Computed values

With mTASK, we obtain for ordered PbMg₀.₅Cd₀.₅SnSe₃ (C2) an orientationally averaged effective hole mass (harmonic average) of 0.311 m_e and a median optical transition energy of 3.815 eV.